DFT results

1. NiSn(BO3)2 (#148): r²SCAN+U electron effective mass 0.64 mₑ